Task: estimate the r2SCAN-D4//PBE0-D3(BJ) result for the gas-phase reaction InMe3(OH2) → InMe3 + H2O (remark: this method missed its lab check).
Answer: bond dissociation enthalpy at 298 K 40.3 kJ mol⁻¹

Q: What does HSE06 give for the Ge_Si–V_O center in alpha-quartz SiO2 (P3221, No. 154) (charge -1, spin 1/2, about C1 symmetry, nucleus: O with 2 Si at 1.60 to 1.65 Å, 3.67 Å from the atom with the most spin) (remark: a lower, rearranged state exists)?
A: The ¹⁷O isotropic hyperfine coupling constant is -36.0 MHz, the A_dip(¹⁷O) (A∥ = A_iso + 2A_dip) is -3.79 MHz, the ¹⁷O NQCC is -5.24 MHz, the asymmetry of the EFG tensor is 0.27, the atomic spin population (Voronoi partitioning) is 0.024 electrons and the PAW-sphere s spin population of the atom is 0.004 electrons.

Task: estimate the HSE06 on r2SCAN geometries result for an O atom (bonded to 1 In and 3 Zn at 1.90 to 2.13 Å) in underdense amorphous InGaZnO4 of density 4.75 g/cm³ (quenched sample no. 2, free of defects) (remark: such values missed their lab check; a learned potential made the glass).
Answer: ¹⁷O quadrupolar coupling constant C_Q 3.03 MHz

Task: estimate the HSE06 on r2SCAN geometries result for an In atom (bonded to 6 O; to 5 O without the defect; 2.62 Å from the defect) at interstitial H (charge -1; as a hydroxyl; nearest metals In at 2.6 Å, In at 2.6 Å, In at 3.2 Å, Ga at 3.3 Å and Zn at 3.7 Å) in amorphous In-Ga-Zn-O (In:Ga:Zn = 3:1:1) (remark: such values missed their lab check, which had only other elements; a learned potential made the glass; metals trap two of the electrons, and in HSE06 such forms are almost never as stable as charge +1).
Answer: nuclear quadrupole interaction constant C_Q(¹¹⁵In) -285 MHz

Task: estimate the r2SCAN+rVV10 result for a free-standing (101) film of 6 cation layers cut from rutile (P42/mnm) SnO2 (with 3 HF taken up on each face per 27 Å² cell) (remark: not checked against measurements).
Answer: mean bond distance for surface fluorine with 1 nearest-neighbour cation 1.96 angstrom, mean QTAIM charge of surface fluorine bonded to 1 cation -0.75 e, mean net charge (Bader) on surface FH with no bonded cation neighbours 0.01 e, mean bond length of surface oxygen with 3 cation neighbours 2.05 angstrom, mean net Bader charge of surface O coordinated to 3 metal atoms -1.30 e and ⟨dM–OH⟩ for surface μ_2-OH 2.06 angstrom

Q: What does r2SCAN+rVV10 give for In2 cluster on Al(111) (most stable structure located, not reacted with the substrate) (remark: this method missed its lab check)?
A: The binding energy per atom relative to isolated adatoms (positive = bound) is 0.10 eV, the detachment energy of one atom to an isolated adatom is 0.20 eV and the average binding energy per atom of the supported cluster, free-atom reference (positive = bound) is 2.51 eV.

Task: estimate the PBEsol ΔSCF on r2SCAN geometries result for the Zn_Ga defect in CuAu-type In0.5Ga0.5As (In and Ga in alternate (001) planes (the real alloy is mostly random), charge -1, atom: In with 4 As at 2.60 to 2.64 Å, 4.1 Å from the defect) (remark: such values missed their lab check, which had only other elements; one k-point can split like atoms by about 0.3 eV).
Answer: In 3d binding energy shift with respect to the pristine bulk -0.24 eV

Task: estimate the PBEsol on r2SCAN geometries result for an extra Cs atom in organosilicate glass (SiCOH) with CH2 as a quarter of its bridges (Fermi energy at midgap) (remark: not checked against measurements; the glass is a bond-switching model).
Answer: charge state with the lowest formation energy 1 e

Task: estimate the RPBE//rev-vdW-DF2 result for the MoCl4/Mo(321) adsorption system (remark: the same calculation in rev-vdW-DF2 missed its lab check on binding energies; some starts fell apart, so it may be short-lived).
Answer: harmonic ΔG_ads at 200 °C, 10 Pa -2.45 eV, harmonic ΔG_ads at 300 °C, 10 Pa -2.17 eV and harmonic ΔG_ads at 400 °C, 10 Pa -1.89 eV

Task: estimate the r2SCAN on r2SCAN+rVV10 geometries result for reacted CF3COOH (split into C2F3O2 (on Ti) and H (on N)) on TiN(100) (clean surface) (surface coverage 0.86 nm⁻²) (remark: other products may be lower).
Answer: surface work function in the presence of the adsorbate 3.53 eV

Task: estimate the r2SCAN+rVV10//rev-vdW-DF2 result for N2 adsorbed on Si-terminated ZrSi2(021) (axes c < a < b) (remark: the same calculation in rev-vdW-DF2 missed its lab check on binding energies).
Answer: harmonic ΔG_ads at 200 °C, 10 Pa 0.74 eV, harmonic ΔG_ads at 300 °C, 10 Pa 0.95 eV and harmonic ΔG_ads at 400 °C, 10 Pa 1.17 eV

Task: estimate the r2SCAN+rVV10 result for a polar Pca2_1 ZrO2(001) slab between two WSi2(110) electrodes held at the same potential (8 cation planes thick, tetragonal WSi2 strained to fit the film, abrupt single-domain model, polarization counted from cubic fluorite, at the interface that the polarization points away from) (remark: not checked against measurements; the electrode is strained by up to 7.2%).
Answer: surface density of contacts between the film's O and the electrode's Si 5.0 per nm², minimum O(film)–Si(electrode) interatomic distance d_min 1.67 angstrom, mean interfacial bond length between film O and electrode Si 1.71 angstrom, surface density of contacts between the film's O and the electrode's W 5.0 per nm², minimum O(film)–W(electrode) interatomic distance d_min 2.09 angstrom and mean interfacial bond length between film O and electrode W 2.25 angstrom

Q: What does r²SCAN give for a Zn atom (bonded to 4 O; 3.30 Å from the defect) at interstitial H (charge -1; as a hydroxyl; nearest metals Zn at 2.5 Å, Zn at 2.5 Å, In at 2.5 Å, Zn at 2.6 Å and Zn at 2.8 Å) in amorphous In-Zn-O with In:Zn = 1:2 (remark: not checked against measurements; a learned potential made the glass; metals trap two of the electrons, and in HSE06 such forms are almost never as stable as charge +1; without the cell's charged background, about 0.2 eV higher per unit of positive charge; with the core hole its sign may differ)?
A: The initial-state Zn 1s core-level shift (CLS) from the mean Zn binding energy in the defect-free film is -0.10 eV and the defect-induced initial-state shift in the Zn 1s binding energy of the same atom is 0.07 eV.

Q: What does ωB97M-V//ωB97X-D3(BJ) give for the gas-phase dissociation MoCp(CO)3⁺ → MoCp(CO)2⁺ + CO (remark: not checked against measurements; far from the other functionals; a ground state's spin is unsure)?
A: The reaction energy for dissociation at 0 K is 1.57 eV.

Q: What does DLPNO-CCSD(T)/CBS//B3LYP-D4 plus ωB97M-V/SMD solvation with no outer waters give for the formation of [Ge(HO2)3(OH)3]²⁻ from [Ge(HO2)2(OH)4]²⁻ and H2O2 in aqueous solution with release of H2O (ligand, in any protonation state: peroxide) (remark: not checked against measurements, and ωB97M-V/SMD's mean absolute error on binding constants is 8.1 log units)?
A: The log_10 K (25 °C) is 1.4.

Task: estimate the TASK result for the O interstitial near the amorphous Al2O3/bixbyite In2O3(001) interface (interface 2, depth 1.9 Å into a-Al2O3, CN(Al) = 2 and CN(In) = 1 for charge +2, CN(Al) = 4 for charge -2) (remark: one site in one model; a metastable level in HSE06; the defect moves or rebonds away from this site; its depth differs with its charge; the same calculation in HSE06 missed its lab check).
Answer: (0/-1) charge-transition level measured from the valence-band top of bixbyite In2O3 1.66 eV and (-1/-2) charge-transition level measured from the valence-band top of bixbyite In2O3 1.61 eV